We ran r2SCAN on the (010) surface of Ca2ZnAs2 [Ibam] and found that its surface energy σ is 0.57 J/m².
When the Cu_i defect in monoclinic MoY2O6 is calculated with r2SCAN, against HSE06's band edges, the donor transition level below the conduction band minimum is 0.75 eV, the acceptor transition level relative to the valence band maximum is 3.23 eV and the deepest defect level measured from the nearest band edge is 1.65 eV.